Calculated properties

| Formula | Symmetry | Case | Method | Remark | Result |
|---|---|---|---|---|---|
| L12 HfIr3 | - | at the r2SCAN equilibrium geometry | LAK + Boltzmann transport with a constant relaxation time | the same calculation in r2SCAN missed its lab check on Hall coefficients for a constant mean free path | ordinary weak-field Hall coefficient at 295 K (negative if electron-like) 2.20 ×10⁻¹⁰ m³/C |
| Zr5Pd9P7 | Amm2 | r2SCAN structure, axes a < c < b | LAK + Boltzmann transport with a constant relaxation time | the same calculation in r2SCAN missed its lab check on Hall coefficients for a constant mean free path; a component's sign depends on the scattering that is assumed | ordinary weak-field Hall coefficient at 295 K (negative if electron-like) (field along a) -1.11 ×10⁻¹⁰ m³/C; ordinary weak-field Hall coefficient at 295 K (negative if electron-like) (field along b) -4.44 ×10⁻¹⁰ m³/C; ordinary weak-field Hall coefficient at 295 K (negative if electron-like) (field along c) 51.9 ×10⁻¹⁰ m³/C; ordinary weak-field Hall coefficient at 295 K (negative if electron-like) (averaged over directions) 15.4 ×10⁻¹⁰ m³/C |
| PdPb2 | I4/mcm | at the r2SCAN equilibrium geometry | r²SCAN + spin-orbit coupling + Boltzmann transport with a constant mean free path | the same calculation in r2SCAN missed its lab check; a component's sign depends on the scattering that is assumed | ordinary weak-field Hall coefficient at 295 K (negative if electron-like) (field along a) -0.118 ×10⁻¹⁰ m³/C; ordinary weak-field Hall coefficient at 295 K (negative if electron-like) (field along c) -1.68 ×10⁻¹⁰ m³/C; ordinary weak-field Hall coefficient at 295 K (negative if electron-like) (averaged over directions) -0.640 ×10⁻¹⁰ m³/C |
| LuAlSi | Cmcm | geometry optimized at the r²SCAN level, axis convention a < c < b | r²SCAN + Boltzmann transport with a constant relaxation time | this method missed its lab check on Hall coefficients for a constant mean free path; the mean Hall coefficient's sign depends on the scattering that is assumed; so anisotropic that a polycrystal's value can lie far from the mean | ordinary weak-field Hall coefficient at 295 K (negative if electron-like) (field along a) -2.40 ×10⁻¹⁰ m³/C; ordinary weak-field Hall coefficient at 295 K (negative if electron-like) (field along b) -3.13 ×10⁻¹⁰ m³/C; ordinary weak-field Hall coefficient at 295 K (negative if electron-like) (field along c) 3.69 ×10⁻¹⁰ m³/C; ordinary weak-field Hall coefficient at 295 K (negative if electron-like) (averaged over directions) -0.617 ×10⁻¹⁰ m³/C |
| ScCd3 | P63/mmc | at the r2SCAN equilibrium geometry | PBEsol + Boltzmann transport with a constant relaxation time | the same calculation in r2SCAN missed its lab check on Hall coefficients for a constant mean free path; the mean Hall coefficient's sign depends on the scattering that is assumed | ordinary weak-field Hall coefficient at 295 K (negative if electron-like) (field along a) -0.735 ×10⁻¹⁰ m³/C; ordinary weak-field Hall coefficient at 295 K (negative if electron-like) (field along c) 0.891 ×10⁻¹⁰ m³/C; ordinary weak-field Hall coefficient at 295 K (negative if electron-like) (averaged over directions) -0.193 ×10⁻¹⁰ m³/C |
| CaNiGe | P4/nmm | at the r2SCAN equilibrium geometry | HSE06 + Boltzmann transport with a constant relaxation time | the same calculation in r2SCAN missed its lab check on Hall coefficients for a constant mean free path; so anisotropic that a polycrystal's value can lie far from the mean | ordinary weak-field Hall coefficient at 295 K (negative if electron-like) (field along a) 1.33 ×10⁻¹⁰ m³/C; ordinary weak-field Hall coefficient at 295 K (negative if electron-like) (field along c) 1.74 ×10⁻¹⁰ m³/C; ordinary weak-field Hall coefficient at 295 K (negative if electron-like) (averaged over directions) 1.47 ×10⁻¹⁰ m³/C |
| orthorhombic molybdenum hemicarbide | - | geometry optimized at the r²SCAN level, axis convention a < c < b | HSE06 + Boltzmann transport with a constant relaxation time | the same calculation in r2SCAN missed its lab check on Hall coefficients for a constant mean free path | ordinary weak-field Hall coefficient at 295 K (negative if electron-like) (field along a) -3.62 ×10⁻¹⁰ m³/C; ordinary weak-field Hall coefficient at 295 K (negative if electron-like) (field along b) 0.193 ×10⁻¹⁰ m³/C; ordinary weak-field Hall coefficient at 295 K (negative if electron-like) (field along c) -2.28 ×10⁻¹⁰ m³/C; ordinary weak-field Hall coefficient at 295 K (negative if electron-like) (averaged over directions) -1.90 ×10⁻¹⁰ m³/C |
| YAlSi | Cmcm | geometry optimized at the r²SCAN level, axis convention a < c < b | r²SCAN + Boltzmann transport with a constant mean free path | this method missed its lab check; the mean Hall coefficient's sign depends on the scattering that is assumed; so anisotropic that a polycrystal's value can lie far from the mean | ordinary weak-field Hall coefficient at 295 K (negative if electron-like) (field along a) -0.733 ×10⁻¹⁰ m³/C; ordinary weak-field Hall coefficient at 295 K (negative if electron-like) (field along b) -0.117 ×10⁻¹⁰ m³/C; ordinary weak-field Hall coefficient at 295 K (negative if electron-like) (field along c) 5.60 ×10⁻¹⁰ m³/C; ordinary weak-field Hall coefficient at 295 K (negative if electron-like) (averaged over directions) 1.58 ×10⁻¹⁰ m³/C |
| L10 MgIn | - | at the r2SCAN equilibrium geometry | PBEsol + Boltzmann transport with a constant mean free path | the same calculation in r2SCAN missed its lab check; the mean Hall coefficient's sign depends on the scattering that is assumed | ordinary weak-field Hall coefficient at 295 K (negative if electron-like) (field along a) -0.350 ×10⁻¹⁰ m³/C; ordinary weak-field Hall coefficient at 295 K (negative if electron-like) (field along c) -0.101 ×10⁻¹⁰ m³/C; ordinary weak-field Hall coefficient at 295 K (negative if electron-like) (averaged over directions) -0.267 ×10⁻¹⁰ m³/C |
| Lu2Ni2Al | Immm | relaxed using the r2SCAN functional, a the shortest axis and c the longest | HSE06 + Boltzmann transport with a constant mean free path | the same calculation in r2SCAN missed its lab check; so anisotropic that a polycrystal's value can lie far from the mean | ordinary weak-field Hall coefficient at 295 K (negative if electron-like) (field along a) -6.25 ×10⁻¹⁰ m³/C; ordinary weak-field Hall coefficient at 295 K (negative if electron-like) (field along b) 2.15 ×10⁻¹⁰ m³/C; ordinary weak-field Hall coefficient at 295 K (negative if electron-like) (field along c) 1.50 ×10⁻¹⁰ m³/C; ordinary weak-field Hall coefficient at 295 K (negative if electron-like) (averaged over directions) -0.866 ×10⁻¹⁰ m³/C |
| CaRhIn | Pnma | crystal structure from r2SCAN, cell edges b, a, c in order of increasing length | PBEsol + Boltzmann transport with a constant relaxation time | the same calculation in r2SCAN missed its lab check on Hall coefficients for a constant mean free path; a component's sign depends on the scattering that is assumed | ordinary weak-field Hall coefficient at 295 K (negative if electron-like) (field along a) -0.058 ×10⁻¹⁰ m³/C; ordinary weak-field Hall coefficient at 295 K (negative if electron-like) (field along b) -3.51 ×10⁻¹⁰ m³/C; ordinary weak-field Hall coefficient at 295 K (negative if electron-like) (field along c) 0.386 ×10⁻¹⁰ m³/C; ordinary weak-field Hall coefficient at 295 K (negative if electron-like) (averaged over directions) -1.06 ×10⁻¹⁰ m³/C |
| Pt5TlSi | P4/mmm | r2SCAN structure | HSE06 + Boltzmann transport with a constant mean free path | the same calculation in r2SCAN missed its lab check | ordinary weak-field Hall coefficient at 295 K (negative if electron-like) (field along a) 5.19 ×10⁻¹⁰ m³/C; ordinary weak-field Hall coefficient at 295 K (negative if electron-like) (field along c) 2.60 ×10⁻¹⁰ m³/C; ordinary weak-field Hall coefficient at 295 K (negative if electron-like) (averaged over directions) 4.33 ×10⁻¹⁰ m³/C |
| ZrMoP | P-62m | at the r2SCAN equilibrium geometry | HSE06 + Boltzmann transport with a constant relaxation time | the same calculation in r2SCAN missed its lab check on Hall coefficients for a constant mean free path; the mean Hall coefficient's sign depends on the scattering that is assumed; so anisotropic that a polycrystal's value can lie far from the mean | ordinary weak-field Hall coefficient at 295 K (negative if electron-like) (field along a) 1.53 ×10⁻¹⁰ m³/C; ordinary weak-field Hall coefficient at 295 K (negative if electron-like) (field along c) -8.86 ×10⁻¹⁰ m³/C; ordinary weak-field Hall coefficient at 295 K (negative if electron-like) (averaged over directions) -1.94 ×10⁻¹⁰ m³/C |
| LaNiBN | P4/nmm | at the r2SCAN equilibrium geometry | LAK + Boltzmann transport with a constant mean free path | the same calculation in r2SCAN missed its lab check | ordinary weak-field Hall coefficient at 295 K (negative if electron-like) (field along a) -2.59 ×10⁻¹⁰ m³/C; ordinary weak-field Hall coefficient at 295 K (negative if electron-like) (field along c) -0.040 ×10⁻¹⁰ m³/C; ordinary weak-field Hall coefficient at 295 K (negative if electron-like) (averaged over directions) -1.74 ×10⁻¹⁰ m³/C |
| fcc caesium | - | at the r2SCAN equilibrium geometry | LAK + Boltzmann transport with a constant mean free path | the same calculation in r2SCAN missed its lab check | ordinary weak-field Hall coefficient at 295 K (negative if electron-like) -7.57 ×10⁻¹⁰ m³/C |
| TaNiP | Pnma | crystal structure from r2SCAN, cell edges b, a, c in order of increasing length | HSE06 + Boltzmann transport with a constant mean free path | the same calculation in r2SCAN missed its lab check | ordinary weak-field Hall coefficient at 295 K (negative if electron-like) (field along a) 25.9 ×10⁻¹⁰ m³/C; ordinary weak-field Hall coefficient at 295 K (negative if electron-like) (field along b) 43.5 ×10⁻¹⁰ m³/C; ordinary weak-field Hall coefficient at 295 K (negative if electron-like) (field along c) -18.6 ×10⁻¹⁰ m³/C; ordinary weak-field Hall coefficient at 295 K (negative if electron-like) (averaged over directions) 17.0 ×10⁻¹⁰ m³/C |
| Li2AgSn | F-43m | - | r²SCAN + Boltzmann transport with electron-phonon scattering | this method missed its lab check on Hall coefficients for a constant mean free path | ordinary weak-field Hall coefficient at 295 K (negative if electron-like) 2.51 ×10⁻¹⁰ m³/C; phonon-limited Hall mobility at 295 K 28 cm²/(V s) |
| Na2CdPb | F-43m | at the r2SCAN equilibrium geometry | r²SCAN + Boltzmann transport with a constant relaxation time | this method missed its lab check on Hall coefficients for a constant mean free path | ordinary weak-field Hall coefficient at 295 K (negative if electron-like) -54.0 ×10⁻¹⁰ m³/C |
| RbAu4In2 | I4/mcm | at the r2SCAN equilibrium geometry | r²SCAN + Boltzmann transport with a constant mean free path | this method missed its lab check; the mean Hall coefficient's sign depends on the scattering that is assumed; the bands' parts of the mean Hall coefficient nearly cancel, so unequal scattering could change even its sign; so anisotropic that a polycrystal's value can lie far from the mean | ordinary weak-field Hall coefficient at 295 K (negative if electron-like) (field along a) -6.81 ×10⁻¹⁰ m³/C; ordinary weak-field Hall coefficient at 295 K (negative if electron-like) (field along c) -2.01 ×10⁻¹⁰ m³/C; ordinary weak-field Hall coefficient at 295 K (negative if electron-like) (averaged over directions) -5.21 ×10⁻¹⁰ m³/C |
| LaCu2Ge2 | I4/mmm | r2SCAN structure | r²SCAN + spin-orbit coupling + Boltzmann transport with a constant relaxation time | the same calculation in r2SCAN missed its lab check on Hall coefficients for a constant mean free path | ordinary weak-field Hall coefficient at 295 K (negative if electron-like) (field along a) 3.11 ×10⁻¹⁰ m³/C; ordinary weak-field Hall coefficient at 295 K (negative if electron-like) (field along c) 0.401 ×10⁻¹⁰ m³/C; ordinary weak-field Hall coefficient at 295 K (negative if electron-like) (averaged over directions) 2.21 ×10⁻¹⁰ m³/C |
| CaIr2Ge2 | I4/mmm | at the r2SCAN equilibrium geometry | HSE06 + Boltzmann transport with a constant mean free path | the same calculation in r2SCAN missed its lab check | ordinary weak-field Hall coefficient at 295 K (negative if electron-like) (field along a) 2.34 ×10⁻¹⁰ m³/C; ordinary weak-field Hall coefficient at 295 K (negative if electron-like) (field along c) -3.27 ×10⁻¹⁰ m³/C; ordinary weak-field Hall coefficient at 295 K (negative if electron-like) (averaged over directions) 0.470 ×10⁻¹⁰ m³/C |
| ScAu2In | Fm-3m | - | r²SCAN + Boltzmann transport with electron-phonon scattering | this method missed its lab check on Hall coefficients for a constant mean free path; the phonons aren't converged | ordinary weak-field Hall coefficient at 295 K (negative if electron-like) 0.493 ×10⁻¹⁰ m³/C; phonon-limited Hall mobility at 295 K 2.1 cm²/(V s) |
| YPtSn | Pnma | crystal structure from r2SCAN, cell edges b, a, c in order of increasing length | LAK + Boltzmann transport with a constant mean free path | the same calculation in r2SCAN missed its lab check; a component's sign depends on the scattering that is assumed; so anisotropic that a polycrystal's value can lie far from the mean | ordinary weak-field Hall coefficient at 295 K (negative if electron-like) (field along a) 6.08 ×10⁻¹⁰ m³/C; ordinary weak-field Hall coefficient at 295 K (negative if electron-like) (field along b) -2.20 ×10⁻¹⁰ m³/C; ordinary weak-field Hall coefficient at 295 K (negative if electron-like) (field along c) 3.16 ×10⁻¹⁰ m³/C; ordinary weak-field Hall coefficient at 295 K (negative if electron-like) (averaged over directions) 2.35 ×10⁻¹⁰ m³/C |
| LaAuAl | Pnma | r2SCAN-relaxed structure, b < c < a | PBEsol + Boltzmann transport with a constant relaxation time | the same calculation in r2SCAN missed its lab check on Hall coefficients for a constant mean free path | ordinary weak-field Hall coefficient at 295 K (negative if electron-like) (field along a) 3.14 ×10⁻¹⁰ m³/C; ordinary weak-field Hall coefficient at 295 K (negative if electron-like) (field along b) -3.32 ×10⁻¹⁰ m³/C; ordinary weak-field Hall coefficient at 295 K (negative if electron-like) (field along c) 2.44 ×10⁻¹⁰ m³/C; ordinary weak-field Hall coefficient at 295 K (negative if electron-like) (averaged over directions) 0.751 ×10⁻¹⁰ m³/C |
| KIn4 | I4/mmm | at the r2SCAN equilibrium geometry | LAK + Boltzmann transport with a constant mean free path | the same calculation in r2SCAN missed its lab check; the mean Hall coefficient's sign depends on the scattering that is assumed; so anisotropic that a polycrystal's value can lie far from the mean | ordinary weak-field Hall coefficient at 295 K (negative if electron-like) (field along a) 0.464 ×10⁻¹⁰ m³/C; ordinary weak-field Hall coefficient at 295 K (negative if electron-like) (field along c) 4.12 ×10⁻¹⁰ m³/C; ordinary weak-field Hall coefficient at 295 K (negative if electron-like) (averaged over directions) 1.68 ×10⁻¹⁰ m³/C |
| B19′ ZrCu | - | relaxed using the r2SCAN functional, a the shortest axis and c the longest | r²SCAN + spin-orbit coupling + Boltzmann transport with a constant mean free path | the same calculation in r2SCAN missed its lab check; the lattice has imaginary phonons at 295 K in one or more functionals; the mean Hall coefficient's sign depends on the scattering that is assumed | ordinary weak-field Hall coefficient at 295 K (negative if electron-like) (averaged over directions) 0.162 ×10⁻¹⁰ m³/C |
| Heusler LuCu2In | Fm-3m | at the r2SCAN equilibrium geometry | PBEsol + Boltzmann transport with a constant mean free path | the same calculation in r2SCAN missed its lab check; the mean Hall coefficient's sign depends on the scattering that is assumed | ordinary weak-field Hall coefficient at 295 K (negative if electron-like) 0.912 ×10⁻¹⁰ m³/C |
| TaPt2 | Cmcm | r²SCAN geometry, cell setting with c < b < a | LAK + Boltzmann transport with a constant relaxation time | the same calculation in r2SCAN missed its lab check on Hall coefficients for a constant mean free path | ordinary weak-field Hall coefficient at 295 K (negative if electron-like) (field along a) 2.64 ×10⁻¹⁰ m³/C; ordinary weak-field Hall coefficient at 295 K (negative if electron-like) (field along b) 0.835 ×10⁻¹⁰ m³/C; ordinary weak-field Hall coefficient at 295 K (negative if electron-like) (field along c) 2.20 ×10⁻¹⁰ m³/C; ordinary weak-field Hall coefficient at 295 K (negative if electron-like) (averaged over directions) 1.89 ×10⁻¹⁰ m³/C |
| Heusler LuPd2Sn | - | at the r2SCAN equilibrium geometry | HSE06 + Boltzmann transport with a constant relaxation time | the same calculation in r2SCAN missed its lab check on Hall coefficients for a constant mean free path | ordinary weak-field Hall coefficient at 295 K (negative if electron-like) 2.96 ×10⁻¹⁰ m³/C |
| hexagonal Laves phase ScOs2 | - | at the r2SCAN equilibrium geometry | PBEsol + Boltzmann transport with a constant mean free path | the same calculation in r2SCAN missed its lab check; a component's sign depends on the scattering that is assumed; so anisotropic that a polycrystal's value can lie far from the mean | ordinary weak-field Hall coefficient at 295 K (negative if electron-like) (field along a) 1.31 ×10⁻¹⁰ m³/C; ordinary weak-field Hall coefficient at 295 K (negative if electron-like) (field along c) 1.23 ×10⁻¹⁰ m³/C; ordinary weak-field Hall coefficient at 295 K (negative if electron-like) (averaged over directions) 1.28 ×10⁻¹⁰ m³/C |
| Sr2Au6Zn3 | R-3c | at the r2SCAN equilibrium geometry | HSE06 + Boltzmann transport with a constant relaxation time | the same calculation in r2SCAN missed its lab check on Hall coefficients for a constant mean free path; the mean Hall coefficient's sign depends on the scattering that is assumed | ordinary weak-field Hall coefficient at 295 K (negative if electron-like) (field along a) -1.13 ×10⁻¹⁰ m³/C; ordinary weak-field Hall coefficient at 295 K (negative if electron-like) (field along c) 2.33 ×10⁻¹⁰ m³/C; ordinary weak-field Hall coefficient at 295 K (negative if electron-like) (averaged over directions) 0.025 ×10⁻¹⁰ m³/C |
| W2OsB2 | Pnnm | structure optimized with r2SCAN, axes chosen so that b > a > c | HSE06 + Boltzmann transport with a constant mean free path | the same calculation in r2SCAN missed its lab check; the mean Hall coefficient's sign depends on the scattering that is assumed | ordinary weak-field Hall coefficient at 295 K (negative if electron-like) (field along a) -0.124 ×10⁻¹⁰ m³/C; ordinary weak-field Hall coefficient at 295 K (negative if electron-like) (field along b) 0.348 ×10⁻¹⁰ m³/C; ordinary weak-field Hall coefficient at 295 K (negative if electron-like) (field along c) 0.503 ×10⁻¹⁰ m³/C; ordinary weak-field Hall coefficient at 295 K (negative if electron-like) (averaged over directions) 0.242 ×10⁻¹⁰ m³/C |